* delafossite CuScO2 (space group R-3m), +0.5% biaxial strain parallel to (11-20): DFT (PBEsol) (remark: without LO-TO splitting) highest Γ-point phonon frequency 684 cm⁻¹
* CaY2O4 (space group Fd-3m): OFR2 V/N 15.5 A^3/atom
* AlAgMg2Te4 (space group I-42m): r²SCAN+rVV10 V/N 31.8 A^3/atom
* NbAs2 (niobium diarsenide) (space group C2/m), +3% biaxial strain parallel to (100), zero out-of-plane strain: PET-OMat-S (machine-learned potential) strain energy 24.82 meV per atom, ⟨σ_∥⟩ (tension positive) 6.676 GPa